Nb2Ru2Al (space group C2/m); PBEsol+DMFT; largest lasting magnetic moment of any d shell in the paramagnetic regime: 0.116 μB; maximum equal-time d-shell moment: 1.725 μB; quasiparticle mass renormalization: 1.127
(010) monoclinic AsCsCu surface (space group #12), t_film = 6.2 Å; DFT-r2SCAN; specific surface energy: 0.5 J/m²
(110) cubic Co2CrGe surface (space group #225), t_film = 4.0 Å; DFT-PBEsol; net magnetization: 0.6 μB/atom
rhombohedral InN7Sc6 (space group #148), neutral Sc vacancy (V_Sc), 28-atom cell, chemical potentials of the pure elements; rSCAN (remark: doubtful: it includes the strain energy of another functional's geometry); formation energy E_f: 10.0 eV
triclinic Pd3Se4 (space group #2), Te at the Se position (Te_Se) (5-fold site), sublattice concentration 1/20; DFT-r2SCAN; mean density of states in a window of roughly ±0.4 eV centred on E_F: 0.463 states/eV per atom
(010) monoclinic NbSb4V surface (space group #8), t_film = 3.6 Å; DFT-PBEsol; specific surface energy: 1.2 J/m²
(110) cubic MnTiVW surface (space group #216), t_film = 8.5 Å; MACE-MPA-0 (machine-learned potential); specific surface energy: 2.3 J/m²
tetragonal AlAsB2P2 (space group #119); GW (G₀W₀@r²SCAN); calculated band-gap energy: 1.4 eV
monoclinic AlIn3N8Sc4 (space group #6), neutral N vacancy (V_N) (next to 1 Al and 5 Sc), 32-atom cell, chemical potentials of the pure elements; DFT-HSE06 (remark: doubtful: it includes the strain energy of another functional's geometry); formation energy E_f: 4.4 eV
(11-20) rhombohedral LaSSeY surface (space group #160), t_film = 12.1 Å; PET-OMat-S (machine-learned potential); specific surface energy: 0.8 J/m²
(100) orthorhombic yttrium indium oxide surface (space group #62), t_film = 11.6 Å; HISS; valence band maximum below the vacuum level: 7.3 eV
(111) face-centered cubic palladium surface, t_film = 17.9 Å; optB88-vdW; specific surface energy: 1.6 J/m²; vs experiment: Pd (fcc, Fm-3m): mean surface energy = 2.1 J/m²
NbS6SnW, P at the S position (P_S) (next to 2 Nb and 1 W) in a sheet, sublattice concentration 1/30; r²SCAN+SOC; electron work function: 5.9 eV
(001) orthorhombic Co5NiPt6 surface (space group #71), t_film = 11.3 Å; DFT-PBEsol; mean distance to the closest neighbouring atom: 2.560 Å; film thickness t from the outermost nuclear positions: 9.393 Å; shortest interatomic distance: 2.513 Å
hexagonal CoHfSn (space group #190), neutral Co on the Hf site (Co_Hf), 36-site supercell; DFT-r2SCAN; mean density of states in a window of roughly ±0.4 eV centred on E_F: 0.394 states/eV per atom; near-E_F spin polarization: -6.35 %; total magnetization of the cell: 6.954 μB; maximum local spin moment: 2.054 μB
A15 IrV3, Ge at the Ir position (Ge_Ir), sublattice concentration 1/8; DFT-r2SCAN; unit-cell edge length a: 4.753 Å; average distance from the dopant site to its 12 nearest neighbors: 2.651 Å; change in cell volume per atom: -0.211 %